According to PBEsol, HfV2Al3In in #42 has a K0 of 133 GPa. At the HSE06 level, Mg2HfZn3 in P4/mmm shows a K0 of 66 GPa. According to HSE06, BaCaCu4Si4N2 in #65 has a K0 of 98 GPa. At the PET-MAD-S 1.6 (machine-learned potential) level, Al7P5Sb2 in #160 shows a K0 of 69 GPa. According to SG4, CsKTe in P42/mmc has a K0 of 12 GPa. At the PET-OMAD-S (machine-learned potential) level, SrY3Si4 in #8 shows a K0 of 77 GPa. At the HSE06 level, MnHgCl2 in #12 (remark: doubtful: it relaxed to a cell whose proportions differ from the given one's by over 8%) shows a K0 of 6 GPa. At the PBEsol level, Sr2SnSiO6 in #4 shows a K0 of 67 GPa.